Computed values

wet chemical oxidation of the Si-Ge bond in SiGe (cluster model Si(OH)3-Ge(GeH3)3) by aqueous H2O2, 3 addl. explicit H2O, 1 M etchant, alt. path (not lowest found), stepwise oxidation by ωB97M-V/C-PCM//B3LYP-D4 (remark: this method missed its lab check; probably too high, as this functional overestimates saddles with a long O-O bond; ωB97M-V's barriers for Ge and SiGe are far above those from measured etch rates) => overall free-energy barrier ΔG‡ (25 °C, largest climb from the reactants or any earlier minimum) 106.7 kJ/mol
aqueous PAA + HF oxidation of the Si–Ge bond of Si(GeH3)2(OH)–GeH3, a SiGe cluster model, stepwise oxidation mechanism, with 3 additional explicit waters, etchant as a preformed complex at 1 M by ωB97M-V/C-PCM//B3LYP-D4 (remark: this method missed its lab check; ωB97M-V's barriers for Ge and SiGe are far above those from measured etch rates) => overall free-energy barrier ΔG‡ (25 °C, largest climb from the reactants or any earlier minimum) 87.9 kJ/mol, log₁₀(k_TST/s⁻¹) per bond (25 °C, [preassociated etchant] = 1 M) -2.6
the aqueous cleavage of the Si-C bond of SiF3-CH2OH (a cluster model of a low-k film, as made or after a plasma) by water, 3 further explicit waters, in pure water, associative path by r2SCAN-D4/SMD//B3LYP-D4 (remark: this method missed its lab check) => overall free-energy barrier ΔG‡ (25 °C, largest climb from the reactants or any earlier minimum) 111.7 kJ/mol, log₁₀(k_TST/s⁻¹) per bond (pure H₂O, 25 °C) -6.8
the aqueous cleavage of the Si-H bond of Si(GeH3)3-H (a cluster model of SiGe) by HF2⁻ with NH4⁺, 3 further explicit waters, etchant at 1 mol/L, its parts already together, associative path by ωB97M-V/SMD//B3LYP-D4 (remark: this method missed its lab check) => overall free-energy barrier ΔG‡ (25 °C, largest climb from the reactants or any earlier minimum) 88.7 kJ/mol, log₁₀(k_TST/s⁻¹) per bond (25 °C, [preassociated etchant] = 1 M) -2.8
F⁻-induced Si–N bond scission in Si(OH)3-NHSi(NH2)3 (a cluster representing silicon nitride) in water, 3 additional explicit waters, etchant concentration 1 mol/L, associative mechanism, alternative to the lowest-energy path located by LC-ωPBE-D3(BJ)/SMD//B3LYP-D4 (remark: this method missed its lab check; ωB97M-V's Si-N barriers are far below those from measured etch rates) => overall free-energy barrier ΔG‡ (25 °C, largest climb from the reactants or any earlier minimum) 74.9 kJ/mol
aqueous cleavage of the Si-O bond of Si(C(CH3)3)(CH3)2-OSiH3 (a cluster model of a silylated oxide or low-k film) by H3PO4, reactants plus 3 explicit H2O, etchant conc. 1 M, direct non-adduct route by ωB97M-V/C-PCM//B3LYP-D4 (remark: this method missed its lab check) => overall free-energy barrier ΔG‡ (25 °C, largest climb from the reactants or any earlier minimum) 136.5 kJ/mol, common logarithm of the transition-state theory (TST) rate per bond per second in 1 molar etchant at 25 °C -11.1
the aqueous cleavage of the Si-Si bond of Si(SiH3)F2-SiH3 (a cluster model of silicon) by OH⁻, 4 further explicit waters, etchant at 1 mol/L, associative path by r2SCAN-D4/SMD//B3LYP-D4 (remark: this method missed its lab check) => overall free-energy barrier ΔG‡ (25 °C, largest climb from the reactants or any earlier minimum) 45.0 kJ/mol, common logarithm of the transition-state theory (TST) rate per bond per second in 1 molar etchant at 25 °C 4.9
aqueous cleavage of the Si-N bond of Si(NHSiH3)2(OH)-NHSiH3 (a cluster model of silicon nitride) by acetic acid, 3 additional explicit waters, etchant concentration 1 mol/L, associative mechanism, alternative to the lowest-energy path located by r2SCAN-D4/SMD//B3LYP-D4 (remark: this method missed its lab check; ωB97M-V's Si-N barriers are far below those from measured etch rates) => overall free-energy barrier ΔG‡ (25 °C, largest climb from the reactants or any earlier minimum) 55.5 kJ/mol
aqueous-phase attack of the OH⁻ ion that cleaves the Si–N bond of Si(OH)3-NHSi(NH2)3 (a cluster representing silicon nitride), 3 additional explicit waters, etchant concentration 1 mol/L, associative mechanism, alternative to the lowest-energy path located by ωB97M-V/C-PCM//B3LYP-D4 (remark: this method missed its lab check; ωB97M-V's Si-N barriers are far below those from measured etch rates) => overall free-energy barrier ΔG‡ (25 °C, largest climb from the reactants or any earlier minimum) 59.0 kJ/mol
hydrolytic cleavage of the Si-O bond in aqueous Si(CH3)(OH)2-OSiH3 (a cluster representing a low-k OSG dielectric), without additional explicit water molecules, etchant 1 mol L⁻¹, associative route by LC-ωPBE-D3(BJ)/SMD//B3LYP-D4 (remark: this method missed its lab check) => overall free-energy barrier ΔG‡ (25 °C, largest climb from the reactants or any earlier minimum) 153.4 kJ/mol, log₁₀(k_TST/s⁻¹) per bond (pure H₂O, 25 °C) -14.1
oxidation of Si(OH)F2-CH3 (a cluster model of low-k organosilicate glass, OSG) at the Si-C bond by H2O2 in the presence of F⁻ in water, stepwise oxidation mechanism, with 3 additional explicit waters, etchant as a preformed complex at 1 M by DLPNO-CCSD(T)/CBS//B3LYP-D4 plus ωB97M-V/SMD solvation (remark: this method missed its lab check) => overall free-energy barrier ΔG‡ (25 °C, largest climb from the reactants or any earlier minimum) 120.5 kJ/mol, log₁₀(k_TST/s⁻¹) per bond (25 °C, [preassociated etchant] = 1 M) -8.3
aqueous oxidation of the Si-As bond of SiF3-AsH2 (a cluster model of arsenic-doped silicon) by H2O2, extra explicit H2O: 3, etchant: 1 mol/L, reaction type: multistep oxidation by PBE0-D3(BJ)/SMD//B3LYP-D4 (remark: this method missed its lab check) => overall free-energy barrier ΔG‡ (25 °C, largest climb from the reactants or any earlier minimum) 56.0 kJ/mol, common logarithm of the transition-state theory (TST) rate per bond per second in 1 molar etchant at 25 °C 3.0
Si(SiH3)(OH)2-SiH3 + HO2⁻ reaction in water (Si–Si bond oxidation, silicon cluster model), 1 explicit waters beyond the reactants, c(etchant) = 1 mol/L, multistep oxidation by LC-ωPBE-D3(BJ)/SMD//B3LYP-D4 (remark: this method missed its lab check; rough, as its top isn't a saddle; with so few waters the barrier may be far off) => overall free-energy barrier ΔG‡ (25 °C, largest climb from the reactants or any earlier minimum) 38.7 kJ/mol, common logarithm of the transition-state theory (TST) rate per bond per second in 1 molar etchant at 25 °C 6.0
the aqueous oxidation of the Si-H bond of Si(SiH3)2(OH)-H (a cluster model of silicon) by H2SO5, 3 further explicit waters, etchant at 1 mol/L, its parts already together, an alternative to the lowest path found, one-step oxidation by r2SCAN-D4/SMD//B3LYP-D4 (remark: this method missed its lab check) => overall free-energy barrier ΔG‡ (25 °C, largest climb from the reactants or any earlier minimum) 61.2 kJ/mol
aqueous cleavage of the Si-Ge bond of SiH-Ge at a corner of a ten-atom cage cut from silicon and capped with H, as on a (111) face, with Si elsewhere (a cluster model of SiGe) by F⁻, 3 additional explicit waters, etchant concentration 1 mol/L, associative mechanism, alternative to the lowest-energy path located by LC-ωPBE-D3(BJ)/SMD//B3LYP-D4 (remark: this method missed its lab check; rough, as a constrained structure stands in for a saddle; ωB97M-V's barriers for Ge and SiGe are far above those from measured etch rates) => overall free-energy barrier ΔG‡ (25 °C, largest climb from the reactants or any earlier minimum) 116.3 kJ/mol
aqueous oxidation of the Si-H bond of Si-H on the dimer of a nine-atom cage cut from Si(100) and capped with H (a cluster model of silicon) by H2SO5, concerted oxidation pathway, 3 extra explicit waters, 1 mol L⁻¹ pre-associated etchant by PBE0-D3(BJ)/SMD//B3LYP-D4 (remark: this method missed its lab check; B3LYP-D4 and ωB97M-V disagree, so the saddle may be misplaced) => overall free-energy barrier ΔG‡ (25 °C, largest climb from the reactants or any earlier minimum) 100.7 kJ/mol, log₁₀(k_TST/s⁻¹) per bond (25 °C, [preassociated etchant] = 1 M) -4.9
the aqueous cleavage of the Nb-N bond of NbO(OH)2-NHNbO(OH)2 (a cluster model of the oxidised surface of a nitride of Nb) by H3PO4, 3 further explicit waters, etchant at 1 mol/L, a path on which the metal first binds the new group by PBE0-D3(BJ)/SMD//B3LYP-D4 (remark: this method missed its lab check; the metal has fewer neighbors than in many solids, so may react far more easily than its film; the metal may hold too few waters; ωB97M-V's barriers on metals are below measured ones; forms with a further bridge, which can be much lower, were left out) => overall free-energy barrier ΔG‡ (25 °C, largest climb from the reactants or any earlier minimum) 37.4 kJ/mol, common logarithm of the transition-state theory (TST) rate per bond per second in 1 molar etchant at 25 °C 6.2
aqueous oxidation of the Si-P bond of SiH2(OH)-PH2 (a cluster model of phosphorus-doped silicon) by H2O2 with HF, 3 further explicit waters, etchant at 1 mol/L, its parts already together, a second alternative to the lowest path found, multistep oxidation by PBE0-D3(BJ)/SMD//B3LYP-D4 (remark: this method missed its lab check) => overall free-energy barrier ΔG‡ (25 °C, largest climb from the reactants or any earlier minimum) 85.3 kJ/mol
Si-O bond rupture in the Si(C6H5)(OH)2-OSiH3 model cluster by acid hydrolysis with H3O⁺(aq), representing a low-k film or a silane monolayer, 3 additional explicit water molecules, 1 M etchant, associative mechanism by ωB97M-V/C-PCM//B3LYP-D4 (remark: this method missed its lab check; probably too high, as the hydronium must stay beside the bond) => overall free-energy barrier ΔG‡ (25 °C, largest climb from the reactants or any earlier minimum) 82.3 kJ/mol, common logarithm of the transition-state theory (TST) rate per bond per second in 1 molar etchant at 25 °C -1.6
the aqueous cleavage of the Si-C bond of Si(OH)2-CH2 in the ring Si(OH)2CH2(SiH2CH2) (a cluster model of SiC or SiCO) by water, 3 further explicit waters, in pure water, direct path with no adduct by ωB97M-V/SMD//B3LYP-D4 (remark: this method missed its lab check) => overall free-energy barrier ΔG‡ (25 °C, largest climb from the reactants or any earlier minimum) 123.2 kJ/mol, log₁₀(k_TST/s⁻¹) per bond (pure H₂O, 25 °C) -8.8
aqueous-phase scission of the scandium–nitrogen bond in Sc(OH)F(H2O)-NHSc(OH)2(H2O) (a molecular model for ScN) by H3PO4, 1 M etchant, 3 more waters treated explicitly, bond from the metal to the incoming group forms first by ωB97M-V/SMD//B3LYP-D4 (remark: this method missed its lab check; the metal has fewer neighbors than in many solids, so may react far more easily than its film; the metal may hold too few waters; ωB97M-V's barriers on metals are below measured ones; forms with a further bridge, which can be much lower, were left out) => ΔG‡ at 25 °C (maximum rise in G from the reactants or any prior on- or off-path minimum) 54.5 kJ/mol, common logarithm of the transition-state theory (TST) rate per bond per second in 1 molar etchant at 25 °C 3.3
aqueous cleavage of the Si-O bond of Si(OH)2F-OH by two HF, 3 additional explicit water molecules, 1 M preassociated etchant, alternative associative pathway, not the lowest path found by r2SCAN-D4/SMD//B3LYP-D4 (remark: this method missed its lab check) => overall free-energy barrier ΔG‡ (25 °C, largest climb from the reactants or any earlier minimum) 39.6 kJ/mol
silicon-germanium bond oxidation by an aqueous etchant of H2O2 plus HCl in the Si(GeH3)2(OH)-GeH3 cluster used to model SiGe, stepwise oxidation mechanism, with 3 additional explicit waters, etchant as a preformed complex at 1 M by PBE0-D3(BJ)/SMD//B3LYP-D4 (remark: this method missed its lab check; a structure keeps a stray imaginary mode; ωB97M-V's barriers for Ge and SiGe are far above those from measured etch rates) => overall free-energy barrier ΔG‡ (25 °C, largest climb from the reactants or any earlier minimum) 103.0 kJ/mol, log₁₀(k_TST/s⁻¹) per bond (25 °C, [preassociated etchant] = 1 M) -5.2
splitting of the silicon–oxygen bond in Si(OH)3-OH by an F⁻ ion in water, with 1 more explicit water and 1 M etchant, adduct-forming associative path by LC-ωPBE-D3(BJ)/SMD//B3LYP-D4 (remark: this method missed its lab check; with so few waters the barrier may be far off) => overall free-energy barrier ΔG‡ (25 °C, largest climb from the reactants or any earlier minimum) 64.4 kJ/mol, common logarithm of the transition-state theory (TST) rate per bond per second in 1 molar etchant at 25 °C 1.5
aqueous-phase scission of the silicon–germanium bond in SiH2(GeH3)-GeH3 (a molecular model for SiGe) by HF, 2 additional explicit water molecules, 1 M etchant, associative mechanism by LC-ωPBE-D3(BJ)/SMD//B3LYP-D4 (remark: this method missed its lab check; ωB97M-V's barriers for Ge and SiGe are far above those from measured etch rates) => overall free-energy barrier ΔG‡ (25 °C, largest climb from the reactants or any earlier minimum) 118.9 kJ/mol, common logarithm of the transition-state theory (TST) rate per bond per second in 1 molar etchant at 25 °C -8.0
the aqueous cleavage of the Si-O bond of Si(OH)3-OB(OH)3⁻ (a cluster model of borosilicate glass) by HF with HCl, 3 further explicit waters, etchant at 1 mol/L, its parts already together, associative path by ωB97M-V/C-PCM//B3LYP-D4 (remark: this method missed its lab check) => overall free-energy barrier ΔG‡ (25 °C, largest climb from the reactants or any earlier minimum) 38.2 kJ/mol, log₁₀(k_TST/s⁻¹) per bond (25 °C, [preassociated etchant] = 1 M) 6.1
Si-O bond breaking by acid hydrolysis (H3O⁺, aqueous) in the Si(CH3)(OH)2-OSiH3 cluster model of a low-dielectric-constant organosilicate, with 1 more explicit water and 1 M etchant, adduct-forming associative path by LC-ωPBE-D3(BJ)/SMD//B3LYP-D4 (remark: this method missed its lab check; with so few waters the barrier may be far off) => overall free-energy barrier ΔG‡ (25 °C, largest climb from the reactants or any earlier minimum) 81.0 kJ/mol, common logarithm of the transition-state theory (TST) rate per bond per second in 1 molar etchant at 25 °C -1.4
the aqueous cleavage of the Si-N bond of Si(NH2)2(OH)-NHSiH3 (a cluster model of silicon nitride) by water, 1 further explicit water, in pure water, associative path by LC-ωPBE-D3(BJ)/SMD//B3LYP-D4 (remark: this method missed its lab check; ωB97M-V's Si-N barriers are far below those from measured etch rates) => overall free-energy barrier ΔG‡ (25 °C, largest climb from the reactants or any earlier minimum) 70.8 kJ/mol, log₁₀(k_TST/s⁻¹) per bond (pure H₂O, 25 °C) 0.4
the aqueous cleavage of the Si-O bond of Si(NH2)2(OH)-OSiH3 (a cluster model of silicon oxynitride) by H3PO4 with H3O⁺, 3 further explicit waters, etchant at 1 mol/L, its parts already together, an alternative to the lowest path found, associative path by PBE0-D3(BJ)/SMD//B3LYP-D4 (remark: this method missed its lab check; rough, as a constrained structure stands in for a saddle) => overall free-energy barrier ΔG‡ (25 °C, largest climb from the reactants or any earlier minimum) 53.2 kJ/mol
aqueous-phase scission of the gallium–nitrogen bond in Ga(OH)F(H2O)-NHGa(OH)2(H2O) (a molecular model for GaN) by HCl, 3 extra explicit H2O, [preassociated etchant] = 1 M, via initial coordination of the entering group to the metal by ωB97M-V/C-PCM//B3LYP-D4 (remark: this method missed its lab check; the metal has fewer neighbors than in many solids, so may react far more easily than its film; the metal may hold too few waters; ωB97M-V's barriers on metals are below measured ones; forms with a further bridge, which can be much lower, were left out) => overall free-energy barrier ΔG‡ (25 °C, largest climb from the reactants or any earlier minimum) 46.9 kJ/mol, log₁₀(k_TST/s⁻¹) per bond (25 °C, [preassociated etchant] = 1 M) 4.6
the aqueous cleavage of the Si-O bond of SiF3-OSiH3 (a cluster model of SiO2) by water, 2 further explicit waters, in pure water, associative path by ωB97M-V/SMD//B3LYP-D4 (remark: this method missed its lab check) => overall free-energy barrier ΔG‡ (25 °C, largest climb from the reactants or any earlier minimum) 31.9 kJ/mol, log₁₀(k_TST/s⁻¹) per bond (pure H₂O, 25 °C) 7.2
cleavage of the Si–N bond in the silicon nitride model cluster Si(NH2)(OH)2-NH2 by aqueous OH⁻ in the presence of N(CH3)4⁺, associative route in 1 M pre-associated etchant with 3 extra explicit solvent waters by ωB97M-V/SMD//B3LYP-D4 (remark: this method missed its lab check; ωB97M-V's Si-N barriers are far below those from measured etch rates) => overall free-energy barrier ΔG‡ (25 °C, largest climb from the reactants or any earlier minimum) 55.3 kJ/mol, log₁₀(k_TST/s⁻¹) per bond (25 °C, [preassociated etchant] = 1 M) 3.1